r2SCAN+rVV10 with HSE06 band edges run on Fm-3m Ar(111) on P63/mmc WSe2(0001) finished: VBM of Ar relative to WSe₂ = -5.86 eV, CBM of Ar relative to WSe₂ = 3.13 eV
r2SCAN+rVV10 with HSE06 band edges run on MgSb₂O₆(001) [P4₂/mnm]/BaSnF₆(011̄2) [R3̄] finished: VBM of MgSb₂O₆ relative to BaSnF₆ = 3.23 eV, CBM of MgSb₂O₆ relative to BaSnF₆ = -1.25 eV
r2SCAN+rVV10 with HSE06 band edges run on Pnma GdScO3(001) on R3c BiFeO3(11-20), fit 2 (remark: 4f levels left out) finished: VBM of GdScO₃ relative to BiFeO₃ = -0.501 eV, CBM of GdScO₃ relative to BiFeO₃ = 2.40 eV
r2SCAN+rVV10 with HSE06 band edges run on ZrO₂(100) [P4₂/nmc]/CaHBr(001) [P4/nmm] finished: VBM of ZrO₂ relative to CaHBr = 0.290 eV, CBM of ZrO₂ relative to CaHBr = 0.828 eV
r2SCAN+rVV10 with HSE06 band edges run on MgF₂(101) [P4₂/mnm]/PbO(100) [Pbcm] finished: VBM of MgF₂ relative to PbO = -5.13 eV, CBM of MgF₂ relative to PbO = 1.60 eV
r2SCAN+rVV10 with HSE06 band edges run on ScAlN₂(110) [Pmc2₁] [wurtzite (10-10)]/La₂SiO₅(100) [P2₁/c] finished: VBM of ScAlN₂ relative to La₂SiO₅ = 1.56 eV, CBM of ScAlN₂ relative to La₂SiO₅ = -0.474 eV
r2SCAN+rVV10 with HSE06 band edges run on PrSF(001) [P4/nmm]/BaSnO₃(100) [Pm3̄m], lattice match 3 (remark: 4f levels left out) finished: VBM of PrSF relative to BaSnO₃ = 1.25 eV, CBM of PrSF relative to BaSnO₃ = 0.738 eV
r2SCAN+rVV10 with HSE06 band edges run on LiNbO₂(0001) [P6₃/mmc]/P₂O₅(100) [Pnma] finished: VBM of LiNbO₂ relative to P₂O₅ = 7.40 eV, CBM of LiNbO₂ relative to P₂O₅ = 2.15 eV